Formula	Symmetry	System	Method	Remark	Result
monoclinic HfO2	P21/c	N on O's site next to interstitial H, charge +1, spin 1/2, on the O site with 3 Hf at a mean 2.08 Å, about C1 symmetry, nucleus: Hf with 6 O at 2.03 to 2.21 Å and 1 N at 2.50 Å, 2.5 Å from the atom with the most spin	DD-PBE0 on HSE06 geometries	this charge is never the stable one; the isotropic part lacks core polarization	isotropic component of the ¹⁷⁷Hf hyperfine tensor 4.69 MHz; axial hyperfine constant b of hafnium-177 with A∥ = a + 2b 5.91 MHz
gas-phase dissociation AsCl2(NHMe)⁻ → AsCl(NHMe) + Cl⁻	-	-	ωB97M-V//ωB97X-D3(BJ)	not checked against measurements	dissociation energy at 0 K 1.17 eV
BN	F-43m	(111) coherent twin boundary, rotation-type twin, biaxially compressed by 2% in the fault plane	r2SCAN	-	excess volume per unit fault area, ΔV/A 0.017 angstrom; −eΔφ across the fault, going toward the cation face (φ = electrostatic potential) 0.027 eV
Al	Fm-3m	step along [010] on the (100) surface, unreconstructed, one layer high, from the vicinal (701) surface with terraces 14.1 Å wide	r2SCAN+rVV10 on rescaled PBEsol geometries	this method missed its lab check; not converged with the slab's thickness or the k-mesh	formation energy per step-edge period 283 meV; E_step per unit length 71.1 meV/Å
loss of NCO from SiH(NCO) to give SiH in the gas phase	-	-	CCSD(T)//ωB97X-D3(BJ)	not checked against measurements	bond dissociation energy at 0 K 4.70 eV
β-Si3N4	P6_3/m	N(Si), net magnetization 0 μB (q = +1), 1 μB (q = 0)	HSE06	-	transition level ε(1+/0) measured from the VBM 1.15 eV; transition level ε(1+/0) measured down from the CBM 4.61 eV
Ru	P6_3/mmc	Pt(Ru)	r2SCAN	-	Ω_rel (supercell size: 216 sites) 1.7 Å³; distance from the point-defect atom to the closest ruthenium atom 2.67 angstrom; Bader net charge of the platinum atom forming the defect -0.57 e
threefold-coordinated Si atom with one dangling bond and three O neighbours, near the interface between SiO2 and Si0.75Ge0.25(110) strained to the Si lattice	-	4.3 Å into the amorphous SiO2 from interface 2, total charge 0, reaction: Si• + H2 → Si-H + H	HSE06	one path at one site in one model; the products have a lower arrangement; this method missed its lab check	E_FS relative to neutral DB + H2(g) 0.53 eV